Computed values

1. tetragonal Zn2Ir2La (I4/mmm), (112) face: learned potential, on a structure that it relaxed and DFT didn't H adsorption energy from a machine-learned potential (geometry optimized with that potential, not DFT) -0.57 eV
2. orthorhombic Pd3K2Te4 (Fmmm), (001) face: learned potential, on a structure that it relaxed and DFT didn't H adsorption energy from a machine-learned potential (geometry optimized with that potential, not DFT) 1.31 eV